Computed values

Calculations on Pt substituting for Au in Sr2Au2Bi (P4/mbm) (1 in 12) with PBEsol yield a D(E) averaged from about 0.4 eV below to about 0.4 eV above EF of 0.516 states/eV per atom. Calculations on the (110) surface of TiFe2Rh (F-43m) (4.2 Å film) with r2SCAN (remark: doubtful: it includes the strain energy of another functional's geometry) yield a surface energy σ of 2.23 J m-2. With optB86b-vdW, we obtain for the (001) facet of SnNiBa (P213) (film thickness 10.3 Å) (remark: doubtful: it includes the strain energy of another functional's geometry) a surface energy σ of 0.94 J m-2. Calculations on the (10-10) facet of Cu2Ni7 (P-62m) (film thickness 17.6 Å) with r2SCAN yield a D(E) averaged from about 0.2 eV below to about 0.2 eV above EF of 0.947 states/eV per atom, an electron spin polarization in an energy window around EF of -67.63 % and a maximum local spin moment of 0.837 Bohr magnetons. Calculations on ordered AlP0.75As0.25 (P-4m2) with HSE06 yield a theoretical maximum bandgap in the neighbourhood of the Fermi energy of 2.062 eV and a theoretical energy gap between occupied and unoccupied states of 2.062 eV. With r2SCAN, we obtain for an arsenic-for-bismuth substitution (As_Bi) in NiBiF6 (R-3) (1 in every 4 substituted) a D(E) averaged from about 0.4 eV below to about 0.4 eV above EF of 0.254 states/eV per atom, an electron spin polarization in an energy window around EF of 12.02 % and a maximum local spin moment of 1.540 Bohr magnetons. Calculations on a neutral Co vacancy (4-fold site) in TiCo2NiSi2 (Pmn21) (24-atom cell, from the pure elements) with MACE-MPA-0 (machine-learned potential) yield a formation enthalpy of 1.39 eV. With rMS-RPBEl, we obtain for Pt7Ge (Fm-3m) a D(E) averaged from about 0.4 eV below to about 0.4 eV above EF of 0.929 states/eV per atom. Calculations on the (010) facet of Pb4MgS4Se (C2/m) (film thickness 8.2 Å) with PBEsol yield an electron affinity (EA) of 3.51 eV. With SevenNet-l3i5 (machine-learned potential), we obtain for a neutral N vacancy (next to 3 Al, 2 Sc and 1 Y) in YScAl2N4 (C2/m) (32-atom cell, from the pure elements) a formation enthalpy of 4.09 eV. Calculations on the (11-20) facet of InCdTlBr6 (P312) (film thickness 3.5 Å) with LDA (remark: doubtful: it includes the strain energy of another functional's geometry) yield a surface energy σ of 0.20 J m-2. With HISS, we obtain for the (010) facet of PtCa2P (Amm2) (film thickness 4.3 Å) (remark: doubtful: it includes the strain energy of another functional's geometry) a surface energy σ of 0.78 J m-2.